{"compound": "MgFe2", "space_group": "P6_3/mmc, hexagonal", "system": "neutral Fe-on-Mg antisite defect, 36-atom host supercell, Mg-rich regime", "method": "r²SCAN", "defect formation energy [eV]": 0.16}
{"compound": "BaSr2Fe2O6 (101)", "space_group": "I4/mmm, tetragonal", "system": "slab thickness = 7.6 Å", "method": "HISS", "remark": "not the ground state", "net magnetic moment μ [μB per atom]": 0.91}
{"compound": "Zn4InPbSi2As8", "space_group": "Amm2, orthorhombic", "method": "PET-OMat-S (machine-learned potential)", "cell volume per atom [Å^3/atom]": 24.4}
{"compound": "V6CrGe", "space_group": "Pm-3, cubic", "system": "neutral Ge-on-Cr antisite defect, supercell of 32 atoms", "method": "r²SCAN", "mean radial shift ⟨Δr⟩ of the defect's first neighbours (negative if inward) [angstrom]": 0.038, "maximum atomic displacement in the host lattice [angstrom]": 0.039}